Crystal	Symmetry	Case	Functional	Remark	Isotropic ⁶⁷Zn hyperfine coupling a [MHz]	Axial ⁶⁷Zn hyperfine coupling b (A∥ = a + 2b) [MHz]
wurtzite ZnO	P63mc	Li on Zn's site next to Mg on Zn's site, charge 0, spin 1/2, about Cs symmetry, nucleus: Zn with 4 O at 1.93 to 2.02 Å, 2.02 Å from the atom with the most spin	PBEsol on HSE06 geometries	another electronic state than HSE06's; the isotropic part lacks core polarization	-9.55	2.16
β-gallium sesquioxide	-	zinc-aluminum pair (Zn_Ga–Al_Ga), charge +1, spin 1, on the Ga site with 4 O at a mean 1.84 Å and the Ga site with 6 O at a mean 2.00 Å, about C1 symmetry, nucleus: Zn with 4 O at 1.85 to 2.02 Å, part of the defect, 2.02 Å from the atom with the most spin	HSE06 hybrid DFT	the isotropic part lacks core polarization	-12.2	0.63
α-Al2O3	R-3c	Zn on Al's site next to Zn on Al's site, charge 0, spin 1, about Ci symmetry, nucleus: Zn with 6 O at 1.91 to 2.16 Å, part of the defect, 1.98 Å from the atom with the most spin, mean of 2 alike	r2SCAN on HSE06 geometries	HSE06, which gave the structure, may spread the hole too far; the isotropic part lacks core polarization	-26.1	1.75
wurtzite gallium mononitride	-	vacancy-zinc pair (V_N–Zn_Ga), charge +1, spin 1/2, about Cs symmetry, nucleus: Zn with 3 N at 1.95 to 1.96 Å, part of the defect, 3.5 Å from the atom with the most spin	PBEsol on HSE06 geometries	this charge is never the stable one; the isotropic part lacks core polarization	0.47	3.46